At the PBEsol on r2SCAN geometries level, Sb impurity in OsAl in #221 (rich limits from the elemental reference phases or the onset of spontaneous vacancy formation, neglecting secondary compound phases) (remark: the same calculation in r2SCAN missed its lab check; this route is in doubt) shows an equilibrium activation energy for diffusion by the Os vacancy mechanism, relative to its most stable site (Os-rich limit) of 4.97 eV, an equilibrium E_a for Al-vacancy-assisted diffusion from the ground-state site, Os-rich of 5.89 eV, an equilibrium E_a for Os-vacancy-assisted diffusion from the ground-state site, Al-rich of 3.63 eV and an equilibrium activation energy for diffusion by the Al vacancy mechanism, relative to its most stable site (Al-rich limit) of 7.37 eV.